## Pd<sub>3</sub>PtAu<sub>2</sub>In<sub>6</sub> [No. 71]
PET-OMat-S (machine-learned potential) results
G<sub>VRH</sub>: 20.73 GPa
E<sub>Hill</sub>: 58.12 GPa
maximum zone-centre vibrational frequency of the computational cell: 148.5 cm-1
mixing enthalpy with respect to Fm-3m PdPtIn<sub>2</sub> and Fm-3m PdAuIn<sub>2</sub>: 0.383 meV per atom
ν<sub>VRH</sub>: 0.402
polycrystalline P-wave velocity: 3.289 km/s

## PbCdSn<sub>2</sub>Te<sub>2</sub>Se<sub>2</sub> [No. 47]
GGA-PBEsol results
remark: doubtful: the cell and its end members may not have kept one structure
mixing enthalpy with respect to Pmmm PbCdSn<sub>2</sub>Se<sub>4</sub> and Pmmm PbCdSn<sub>2</sub>Te<sub>4</sub>: 40.66 meV per atom

## V<sub>2</sub>MoCr [No. 225], +1.5% axial strain along [110] at fixed cross-section
LDA results
electronic DOS in a window of about ±0.2 eV centered on the Fermi energy: 0.754 states/eV per atom
average Fermi velocity: 5.624 10⁵ m/s
energy relative to the unstrained structure: 3.178 meV per atom
uniaxial tensile stress (negative in compression): 5.031 GPa

## MgHg<sub>2</sub>Te<sub>3</sub> [No. 44], 6 GPa
PET-OMat-S (machine-learned potential) results
remark: without LO-TO splitting
top zone-centre optical mode: 300 cm-1

## Na<sub>3</sub>Ca<sub>3</sub>AsSb<sub>2</sub> [No. 189]
HSE06 results
density: 3.405 g/cm^3
average nearest-neighbor distance: 3.052 Å
lattice constant a: 7.886 Å
lattice parameter c: 4.597 Å
average of the 11 shortest interatomic distances from the Ca site: 3.471 Å

## Sc<sub>3</sub>SiC [No. 221]
GGA-PBEsol results
average volume per atom: 16.9 Å³/atom

## Hf<sub>4</sub>Cr [No. 87]
MACE-MPA-0 (machine-learned potential) results
C<sub>44</sub>: 34.13 GPa
ν<sub>VRH</sub>: 0.389
polycrystalline P-wave velocity: 3.279 km/s
speed of sound (shear waves, polycrystal): 1.396 km/s
θ<sub>D</sub>^el: 172.6 K

## Ca<sub>2</sub>SCl<sub>2</sub> [No. 164]
rVV10 results
G<sub>VRH</sub>: 16.32 GPa
E<sub>Hill</sub>: 41.26 GPa
C<sub>11</sub>: 69.42 GPa
C<sub>12</sub>: 21.61 GPa
C<sub>13</sub>: 18.01 GPa